DFT results

Within r2SCAN, the 12 non-hydroxyl O atoms (those within 4 Å of the defect) at interstitial H (charge +1; as a hydroxyl; nearest metals Ga at 2.5 Å, Zn at 2.7 Å, Zn at 2.7 Å, In at 2.8 Å and Zn at 2.8 Å) in amorphous InGaZnO4 quenched at 3 K/ps (remark: not checked against measurements; a learned potential made the glass; without the cell's charged background, about 0.2 eV higher per unit of positive charge) is found to have an initial-state contribution to the mean oxygen 1s binding-energy shift from the same atoms in the absence of the defect of 0.08 eV.